Task: estimate the harmonic transition-state theory on optB88-vdW//rev-vdW-DF2 result for the surface reaction COOH_ads → CO_ads + OH_ads over Rh(211) (remark: the same calculation in rev-vdW-DF2 missed its lab check on barriers).
Answer: log10(kf/s⁻¹) at 200 °C 9.1, log10(kf/s⁻¹) at 300 °C 9.9, log10(kf/s⁻¹) at 400 °C 10.5 and log10 kb (s⁻¹ per site, unit coverages) at 300 °C 0.1

Task: estimate the ωB97X-D3(BJ) result for the transition state of the gas-phase silylation MoF5 + Si2H6 → Mo(SiH3)F4 + SiH3F (doublet path).
Answer: integrated spin density on the atoms of reactant 1 1.07

Q: What does DFT-LDA give for r-TiO2 (rutile phase) ((110) film strained 50% of the way to the lattice of SnO2, space group Ima2, the ideal rutile cell's axes a ≤ b, single domain at 0 K and fixed strain) (remark: the same calculation in r2SCAN+rVV10 missed its lab check; the cell is polar, so this may be a frozen ferroelectric's response; its symmetry isn't settled; undoped rutile TiO2 comes out much too soft)?
A: The mean static relative permittivity is 180, the static εr perpendicular to the film surface is 64.9, the static εr (E ∥ a) is 154, the b-axis static dielectric constant is 154 and the zero-frequency relative permittivity for E ∥ c is 231.

Task: estimate the transition-state theory on r²SCAN+rVV10 result for tricarbonyl(trimethylenemethane)ruthenium adsorbed on a full inhibitor layer of C6H6 (bound by C6H6 → C6H6*; 2.5 per nm²), less one molecule per cell, on bare Ru(0001) (1.57 nm² cell) (remark: not checked against measurements; with estimated vibrations).
Answer: Arrhenius desorption activation energy of the intact molecule at 250 °C 4.03 eV, log10(ν_des / s⁻¹) for desorption of the intact molecule at 250 °C 18.2, common logarithm of k_des in s⁻¹ for the molecularly adsorbed species leaving intact at 150 °C -29.9, common logarithm of k_des in s⁻¹ for the molecularly adsorbed species leaving intact at 250 °C -20.6 and common logarithm of k_des in s⁻¹ for the molecularly adsorbed species leaving intact at 350 °C -14.4

Task: estimate the r²SCAN result for an extra Cu atom in amorphous SiO2 of ordinary density, built by bond switching (charge +2, mean over cells' lowest sites) (remark: this method missed its lab check; the glass is a bond-switching model).
Answer: distance between Cu and the closest atom 1.96 Å

Task: estimate the r²SCAN + transition-state theory with a kT/h prefactor result for a normal C-C bond near the interface between SiO2 and the polar faces of 4H-SiC (model 4) (1.1 Å into the 4H-SiC from interface 1, the Si face, (0001), of 4H-SiC against SiO2, total charge 0, reaction: C-C + H2O → C-OH + H-C) (remark: one path at one site in one model; not checked against measurements).
Answer: common logarithm of the forward rate coefficient in s⁻¹, with zero-point correction, at 125 °C -29.0, common logarithm of the forward rate coefficient in s⁻¹, with zero-point correction, at 400 °C -11.6, common logarithm of the zero-point-corrected back-reaction rate in s⁻¹ at 125 °C -8.3 and common logarithm of the zero-point-corrected back-reaction rate in s⁻¹ at 400 °C 0.6

Q: What does transition-state theory on r²SCAN-D4//ωB97M-V give for the gas-phase reaction Ta(OtBu)5 → Ta(OH)(OtBu)4 + Me2C=CH2 (remark: not checked against measurements)?
A: The log10 of the high-pressure-limit rate constant in s⁻¹ at 200 °C is -7.1, the log10 of the high-pressure-limit rate constant in s⁻¹ at 300 °C is -3.5 and the log10 of the high-pressure-limit rate constant in s⁻¹ at 400 °C is -0.9.

Task: estimate the r²SCAN ΔSCF on r²SCAN+rVV10 geometries result for a surface Ni atom (bonded to 5 Si, and to Cr of the adsorbate; 0.1 Å above the adsorbate-free surface's top heavy atom) beside reacted Cr(CO)6 (split into C5CrO5 (on Ni and Si) and CO (on Ni)) on bare NiSi(010), in the setting Pnma, whose b is the shortest axis (coverage 0.89 per nm²) (remark: its lab check passed, but had no case like this; the thin slab distorts; the surface is metastable, as it has a lower form; other products may be lower).
Answer: ΔBE(Ni 2p3/2) vs. the substrate peak -0.76 eV, initial-state component of the Ni 2p3/2 binding energy shift with respect to the substrate line -0.56 eV and final-state term of ΔEB(Ni 2p3/2) relative to the substrate peak -0.20 eV

Task: estimate the PW6B95-D3(BJ)//ωB97X-D3(BJ) result for the encounter complex of Rh(CH2CHCH2)(CO) and Si2H6 en route to the oxidative-addition product Rh(CH2CHCH2)(SiH3)2(CO) in the gas phase (spin multiplicity 1) (remark: not checked against measurements).
Answer: relative enthalpy ΔH at 298 K (isolated reactants taken as zero) -138.5 kJ mol⁻¹

Q: What does B2GP-PLYP-D3(BJ)//ωB97X-D3(BJ) give for the capture of a free electron by vapor-phase SiCl2(C2H4) with dissociation to SiCl2⁻ + C2H4 (remark: not checked against measurements)?
A: The thermochemical onset at 0 K is -0.23 eV.

Q: What does PBE0-D3(BJ)//ωB97X-D3(BJ) give for dissociative electron capture by gaseous PCl2Br to give PCl2⁻ and atomic bromine (remark: not checked against measurements)?
A: The thermochemical onset at 0 K is 1.14 eV.

Task: estimate the RPBE//rev-vdW-DF2 result for atomic N adsorbed on Si-terminated C49-TiSi2(021) (axes a < c < b) (remark: the same calculation in rev-vdW-DF2 missed its lab check).
Answer: formation energy referenced to gas-phase NH3 and H2 -0.05 eV

Q: What does GGA-PBEsol give for the band of the O-H stretch of hydrogen-bonded OH bonded to Si (the higher in wavenumber of 2 such; one mode per cell) at the reacting site after the step O-H* + SiMe2(NMe2)2 → O-SiMe(NMe2)2* + CH4 on α-cristobalite SiO2(101) surface with 4.9 single silanol groups per nm² (supercell cross-section 1.6 nm²) (remark: such values missed their lab check in r2SCAN+rVV10; the product may have lower forms)?
A: The harmonic vibrational frequency is 3324 cm^-1.

Q: What does r²SCAN give for a Zn atom (bonded to 4 O; 3.43 Å from the defect) at interstitial H (charge -1; as a hydroxyl; nearest metals Zn at 2.6 Å, Zn at 2.7 Å, In at 2.7 Å, Ga at 3.1 Å and Ga at 3.3 Å) in a-InGaZnO4 (remark: such values missed their lab check; a learned potential made the glass; metals trap two of the electrons, and in HSE06 such forms are almost never as stable as charge +1; includes a lasting rearrangement of the glass)?
A: The ⁶⁷Zn quadrupole coupling constant (C_Q) is 24.2 MHz and the electric-field-gradient (EFG) asymmetry η is 0.62.

Q: What does r²SCAN give for CrB-type nickel monoboride (remark: not checked against measurements)?
A: The λep is 0.228, the electron–phonon transport coupling parameter λtr for current along a is 0.242, the transport electron-phonon coupling constant λtr along b is 0.274, the c-axis transport electron–phonon coupling constant is 0.291 and the logarithmic average phonon frequency ω_log is 32.5 meV.

Task: estimate the GGA-PBEsol result for rock-salt MgO with 4 Be for Mg in 16 formula units (one quasi-random cell, (111) film at +1% biaxial strain, space group P1, pseudocubic axes a ≤ b ≤ c, single domain at 0 K and fixed strain) (remark: the same calculation in r2SCAN+rVV10 missed its lab check; for one orientation of the dopants; r2SCAN+rVV10 misses the rise in permittivity seen in real (Be,Mg)O films).
Answer: smallest principal value of the zero-frequency dielectric tensor 9.44, middle eigenvalue of the static dielectric tensor 9.90 and maximum static dielectric eigenvalue ε_max 12.0

Task: estimate the ωB97M-V//ωB97X-D3(BJ) result for gaseous RuH4⁺ (rearranged, cation of: ruthenium tetrahydride).
Answer: ground state multiplicity M 2

Q: What does r²SCAN give for an O atom (bonded to 2 In and 1 Ga at 1.83 to 2.12 Å) in amorphous mixed oxide of indium, gallium and zinc in the atomic proportions 2:2:1 (undefected host, quenched structure no. 3) (remark: such values missed their lab check; a learned potential made the glass)?
A: The NQCC C_Q for ¹⁷O is 3.98 MHz and the electric-field-gradient (EFG) asymmetry η is 0.59.

Task: estimate the transition-state theory on ωB97M-V//r²SCAN+rVV10 result for the reaction Al(CH3)3(g) + H* → Al(CH3)2* + CH4(g) (exchange with a surface group; the molecule's C atom bonds to the surface group's H atom, and the rest of the molecule stays on the surface) at a surface P atom on H-covered 2×2 In0.5Ga0.5P(001) surface (dimers with one H each, 1.28 nm² simulation cell) (remark: not checked against measurements; one random arrangement of the alloy).
Answer: common logarithm of the barrier-crossing frequency per free site, in s⁻¹, from the gas at 1 Torr and 400 °C 0.4, common logarithm of the barrier-crossing frequency per free site, in s⁻¹, from the gas at 1 Torr and 550 °C 0.5, common logarithm of the barrier-crossing frequency per free site, in s⁻¹, from the gas at 1 Torr and 700 °C 0.6, log10 of the rate coefficient in s⁻¹ for crossing the barrier out of the adsorbed state at 400 °C 4.9, log10 of the rate coefficient in s⁻¹ for crossing the barrier out of the adsorbed state at 550 °C 6.5 and log10 of the rate coefficient in s⁻¹ for crossing the barrier out of the adsorbed state at 700 °C 7.5

Task: estimate the r²SCAN-D4//ωB97X-D3(BJ) result for the gas-phase dissociative ionization e⁻ + PbS2 → PbS + S⁺ + 2 e⁻ (remark: not checked against measurements).
Answer: thermochemical onset at 0 K 12.29 eV

Task: estimate the r²SCAN+rVV10 result for a free-standing (110) film of 4 cation layers cut from non-polar orthorhombic (Pbcn) ZrO2 (indexed on a 5.0 × 5.6 × 5.2 Å cell, with 2 H2O taken up on each face per 39 Å² cell) (remark: the same calculation in HSE06 missed its lab check; the Pbcn crystal isn't quite a minimum; it may have no barrier to the lower form; sensitive to the arrangement of H; only metastable; the k-mesh can miss a band edge).
Answer: ionization energy (IE) from the bulk VBM to the mean vacuum level of the two faces 6.94 eV

Q: What does GGA-PBEsol give for calcium- and hafnium-codoped wurtzite AlN, with 16.7% and 16.7% of cation sites occupied, respectively ((0001) monodomain film, in-plane biaxial strain 0%, a single quasi-random Al32Ca8Hf8N48 configuration) (remark: not checked against measurements)?
A: The stress-form piezoelectric constant (e33) is 1.85 C/m², the stress-form piezoelectric constant (e31) is -0.73 C/m², the stress-form piezoelectric constant (e15) is -0.33 C/m² and the thin-film piezoelectric stress constant e31,f (clamped) is -1.76 C/m².

Q: What does binary-encounter-Bethe (BEB) theory on Hartree-Fock orbitals with an ωB97M-V threshold give for gaseous CoCl3 (name: cobalt trichloride) (remark: not checked against measurements; Hartree-Fock's electronic state may differ from DFT's)?
A: The total cross section for ionization by electron impact at 12 eV is 0.0331 Å², the total cross section for ionization by electron impact at 15 eV is 0.877 Å², the total cross section for ionization by electron impact at 20 eV is 3.68 Å², the total cross section for ionization by electron impact at 30 eV is 7.35 Å², the total cross section for ionization by electron impact at 50 eV is 10.5 Å² and the total cross section for ionization by electron impact at 70 eV is 11.2 Å².

Q: What does detailed balance with unit sticking on r²SCAN+rVV10//rev-vdW-DF2 give for NH3 on the Mo/Si-terminated (110) surface of tetragonal MoSi2 (remark: the same calculation in rev-vdW-DF2 missed its lab check on binding energies)?
A: The log10(k_des/s⁻¹) at 200 °C is 3.0, the log10(k_des/s⁻¹) at 300 °C is 5.1 and the log10(k_des/s⁻¹) at 400 °C is 6.6.

Q: What does r²SCAN+rVV10 give for a surface In atom (bonded to 3 P, and to N of the adsorbate; 0.1 Å below the adsorbate-free surface's top heavy atom) beside the adsorbed product of the step SiMe3(NMe2) → SiMe3* + NMe2* on pristine InP (110) facet (adsorbate coverage of 0.68 per nm²) (remark: the product may have lower forms)?
A: The shortest In-P bond distance is 2.53 Å, the longest In-P bond distance is 2.64 Å and the surface–adsorbate In–N bond length is 2.08 Å.

Q: What does r²SCAN give for Si3Ge:C (P-4m2, [C] = 7.5×10²⁰ cm⁻³, 6.25% of Ge sites) (atomically ordered alloy, neutral dopants on a regular lattice, r2SCAN cell of the dopant-free crystal, SOC off) (remark: not checked against measurements)?
A: The change in VBM energy due to doping, with the host atom cores as reference is -0.024 eV, the valence-band-edge spectral weight after doping is 95 %, the carbon character of the valence band edge is 1.6 %, the energy shift of the bottom of the conduction band on doping, with the cores of the host atoms lined up is 0.010 eV, the spectral weight PKm(k) of the conduction band edge state is 94 % and the C character of the CBM is 1.4 %.

Q: What does r²SCAN-D4//ωB97X-D3(BJ) give for the gas-phase dissociative ionization e⁻ + Ge(O)Me → GeMe⁺ + O + 2 e⁻ (remark: not checked against measurements)?
A: The thermochemical onset at 0 K is 12.00 eV.

Task: estimate the r²SCAN ΔSCF on r²SCAN+rVV10 geometries result for a Hf atom (bonded to 4 F, and to 3 O of the surface) of intact adsorbed HfF4 on hydroxylated α-Al2O3(0001), with 15.3 bridging OH per nm² (coverage 0.73 per nm²) (remark: not checked against measurements; less sure for a transition metal in a compound).
Answer: Hf 4f7/2 binding energy shift relative to Hf bonded to 4 F in gas-phase HfF4 -4.36 eV, Hf 4f7/2 CLS in the initial-state approximation, relative to Hf bonded to 4 F in an isolated HfF4 molecule -2.84 eV and core-hole screening part of the Hf 4f7/2 CLS relative to Hf coordinated to 4 F in an isolated HfF4 molecule -1.52 eV

Task: estimate the r²SCAN on HSE06 geometries result for Al_Hf in hafnium zirconate (Pc) (polar orthorhombic phase, Hf and Zr in alternate (001) planes, charge +1, spin 1, about C1 symmetry, nucleus: O with 1 Al at 1.88 Å and 2 Zr at 2.06 to 2.22 Å, 2.61 Å from the atom with the most spin) (remark: a lower, rearranged state exists; in a test radical the isotropic part was over 25% off the all-electron value).
Answer: ¹⁷O isotropic hyperfine coupling constant -7.33 MHz and b(¹⁷O) in A∥ = a + 2b -6.01 MHz

Q: What does r²SCAN+rVV10 give for the reaction N-[C2H6ClSi]* + MoCl5 → N-MoCl4* + [C2H6ClSi]Cl at a full inhibitor layer of dichlorodimethylsilane (bound by SiMe2Cl2 + H* → SiC2H6Cl* + HCl; 2.6 per nm²) on amorphous Si3N4 with 4.3 NH2 and 4.3 NH per nm² (1.16 nm² cell) (remark: not checked against measurements; from a constrained structure, not a true saddle; its edge-sharing tetrahedra may be unusually reactive; its electronic state is in doubt; one patch of a glass that a learned potential made; the slab has a lower form)?
A: The activation barrier relative to the adsorbed state is 3.63 eV.

Q: What does GGA-PBEsol give for antisite disorder in Al3Sc (Pm-3m) (long-range order parameter 0.90, where 1 is ordered and 0 random)?
A: The DOS at EF is 0.41 states/(eV atom) and the energy per atom relative to the perfect crystal is 0.061 eV/atom.

Task: estimate the r²SCAN-D4//ωB97X-D3(BJ) result for the gas-phase dissociative electron attachment e⁻ + OPh → Ph⁻ + O (parent molecule: phenoxyl radical) (remark: not checked against measurements).
Answer: thermochemical onset at 0 K 4.61 eV